{"compound": "Si jump along O-Si⁴⁺-O around site 8 (Si-O-Si bond angles of 134° and 125°) in Si(001)/SiO2 interface model A strained by +0.7%", "method": "hybrid DFT (HSE06)", "formation energy with respect to the atom in crystalline silicon [eV]": 4.29, "final-state energy relative to the initial state of the hop [eV]": -0.830, "migration energy [eV]": 0.63}